V2ZnMg3O8 (space group R-3m), uniaxial strain ∥ [0001]: +2.4% by PBE0 => largest spin moment on one atom 1.092 μB
ordered ZrSe1.5Te0.5 (space group C2/m), uniaxial strain ∥ [010]: +1.5% by HSE06+D3 => calculated band gap 0.56 eV